DFT results

| Crystal | Symmetry | Method | Layer thickness between outermost nuclei [Å] | Layer strain when freed [%] | Layer spacing in the crystal [Å] | Shortest contact between layers [Å] |
|---|---|---|---|---|---|---|
| PuSbOSe2 | P4/nmm | r2SCAN+rVV10 | 10.88 | -0.3 | 13.88 | 3.33 |